Task: estimate the hybrid DFT (HSE06) result for tetragonal PtAu₄Ag₄ (I4/mmm) (remark: doubtful: it includes the strain energy of another functional's geometry).
Answer: formation energy -0.05 eV/atom

Task: estimate the DSH result for monoclinic In₃Ga₃Al₂P₈ (Pm).
Answer: theoretical widest gap near the Fermi level 2.065 eV and theoretical gap between filled and empty levels 2.065 eV

Task: estimate the PET-MAD-S 1.6 (machine-learned potential) result for an In_Cd center in rhombohedral CdZn₃SeTe₃ (R3m) (1 in 4).
Answer: substitution energy 0.57 eV

Task: estimate the BEEF-vdW result for a neutral Fe vacancy in NaFeGe2O6 (C2/c) (40-atom cell, from the pure elements) (remark: not the ground state; doubtful: it includes the strain energy of another functional's geometry).
Answer: formation energy 4.89 eV

Q: What does DFT (PBEsol) give for the (110) surface of NiO2F (C2221) (11.9 Å film)?
A: The mean distance to the nearest neighbour is 1.577 Å, the distance between the film's outermost nuclei is 12.95 Å and the shortest distance between two atoms is 1.240 Å.

Q: What does HISS+SOC give for tetragonal Ag₂Sn (I4/mmm) (remark: doubtful)?
A: The mean Fermi velocity is 11.87 10⁵ m/s.

Task: estimate the DFT (r2SCAN) result for monoclinic Sc₄ZrRh (110) (C2/m) (9.4 Å film).
Answer: density of states within about 0.2 eV of the Fermi level 1.134 states/eV per atom

Task: estimate the hybrid DFT (HSE06) result for monoclinic tungstic oxide (P2₁/c) (remark: doubtful: it includes the strain energy of another functional's geometry).
Answer: formation energy -2.12 eV/atom
In experiments on WO3 (P21/c), the formation enthalpy is -841 kJ/mol (298 K).

Task: estimate the MACE-MPA-0 (machine-learned potential) result for monoclinic Mn₉Fe₃Co₂Ge₂ (Pm).
Answer: shear modulus (Hill average) 61.92 GPa, Young's modulus (Hill average) 158.5 GPa, highest zone-centre vibration of the computed cell 266.6 cm⁻¹, energy of mixing from Fe6CoGe and Mn6CoGe in the R-3m structure 22.98 meV/atom, Poisson's ratio (Hill average) 0.280 and longitudinal speed of sound in a polycrystal 4.987 km/s

Task: estimate the B3PW91 result for V substituting for Al in rhombohedral BiAlO3 (R3c) (12.5% V).
Answer: net spin moment of the cell 2 μB and largest spin moment on one atom 1.848 μB

Task: estimate the DFT (PBEsol) result for a Ti_Mo center in cubic V₃Mo (Fm3̄m) (1 in 8).
Answer: substitution energy 0.50 eV

Q: What does BEEF-vdW give for hexagonal Y₂Ir₃Ga (P6₃/mmc)?
A: The density of states within about 0.4 eV of the Fermi level is 0.613 states/eV per atom.